Computed values

r2SCAN+rVV10 run on free-standing (100) slab of monoclinic (P21/c) ZrO2 with 6 cation layers, surface loading of 1 H2O for every 28 Å² of each face (remark: not checked against measurements) finished: σ_surf along the 5.23 Å cell vector (tension-positive convention) = 1.01 N/m, transverse surface stress (90° to the 5.23 Å cell axis, tensile > 0) = -0.07 N/m, magnitude of the surface shear stress along the 5.23 Å cell edge = 0.01 N/m